First-principles data

Compound  Space group  System  Method  Remark  Result
tetragonal ZrPd2  I4/mmm  with the lattice vectors of TiPd2  WC  -  density of states within about 0.2 eV of the Fermi level 0.568 states/eV per atom
cubic MgZrAuZn  F-43m  with the lattice vectors of MgZrAuAg  MS-PBEl  -  density of states within about 0.2 eV of the Fermi level 0.406 states/eV per atom; mean Fermi velocity 5.819 10⁵ m/s
hexagonal LaCu2Ga3  P6/mmm  +1.6% biaxial strain in (10-10), no Poisson relaxation  AM05  -  density of states within about 0.2 eV of the Fermi level 0.299 states/eV per atom; energy relative to the unstrained cell 6.271 meV/atom; mean in-plane stress, positive in tension 3.571 GPa
YPt2Al  R-3m  -  DFT-r2SCAN  -  density of states within about 0.2 eV of the Fermi level 0.459 states/eV per atom; mean Fermi velocity 6.672 10⁵ m/s; Drude plasma energy (mean over directions) 6.035 eV; Drude plasma energy (in the basal plane) 6.617 eV; Drude plasma energy (along c) 4.660 eV; resistivity times mean free path, ρλ (mean over directions) 10.78 10⁻¹⁶ Ω m²
Mo6RuAg  Pm-3  -  DFT-PBEsol  -  density of states within about 0.2 eV of the Fermi level 1.187 states/eV per atom; shear modulus (Hill average) 29.97 GPa; Young's modulus (Hill average) 86.61 GPa; elastic constant C11 459.6 GPa; elastic constant C12 165.1 GPa; elastic constant C44 0.46 GPa
tetragonal Y3Ru2Ni  P4/mmm  -  LAK  doubtful  density of states within about 0.2 eV of the Fermi level 0.424 states/eV per atom
Hf2WPd  P4/mmm  +4.5% uniaxial strain along [110], other dimensions held  LDA+SOC  -  density of states within about 0.2 eV of the Fermi level 0.743 states/eV per atom; mean Fermi velocity 3.664 10⁵ m/s
tetragonal CaRhNiSi2  I-4m2  uniaxial strain ∥ [110]: +1.2%  DFT-r2SCAN  -  density of states within about 0.2 eV of the Fermi level 0.556 states/eV per atom; energy relative to the unstrained cell 0.975 meV/atom; uniaxial stress, positive in tension 1.645 GPa
orthorhombic Zr3Mo  Immm  -  DFT-r2SCAN  -  density of states within about 0.2 eV of the Fermi level 0.948 states/eV per atom; mean Fermi velocity 3.837 10⁵ m/s
rhombohedral Sb2B3P4As  R3m  with the lattice vectors of Al2B3P4As  DFT-PBEsol  -  density of states within about 0.2 eV of the Fermi level 0.210 states/eV per atom
tetragonal Zr2TiGa  P4/mmm  -  DFT-PBEsol  -  density of states within about 0.2 eV of the Fermi level 0.827 states/eV per atom; mean Fermi velocity 2.920 10⁵ m/s; shear modulus (Hill average) 58.87 GPa; Young's modulus (Hill average) 150.5 GPa; elastic constant C11 162.8 GPa; elastic constant C12 81.52 GPa
hexagonal VRuGe  P-6m2  -  SCAN  -  density of states within about 0.2 eV of the Fermi level 0.652 states/eV per atom; mean Fermi velocity 4.405 10⁵ m/s